Simulation summary

* YHfCu4 (P4/mmm): GGA-PBEsol lowest optical-branch frequency at the BZ center (negative for an imaginary mode) 77.79 cm-1, phonon-limited in-plane resistivity ρ<sub>ab</sub> at 300 K 19.41 μΩ cm, phonon-induced electrical resistivity in the c direction at 300 K 76.07 μΩ cm, EPC constant λ 0.316, electron mean free path (EMFP) at 300 K 7.395 nm
* matlockite-type PbFBr, on the lattice of PbFCl: RS-DDH calculated min. direct gap 3.888 eV
* BaHfP<sub>2</sub>O<sub>8</sub> (P-3m1, no. 164), +1.5% biaxial strain in the (0001) plane: MACE-MPA-0 (machine-learned potential) elastic strain energy 4.443 meV/atom, average of the two in-plane principal stresses (tension taken as positive) 2.985 GPa
* high-temperature Ru<sub>2</sub>Ge<sub>3</sub>, +3% biaxial strain in the (001) plane, other dimensions held: PET-OMat-S (machine-learned potential) elastic strain energy 33.19 meV/atom, average of the two in-plane principal stresses (tension taken as positive) 10.56 GPa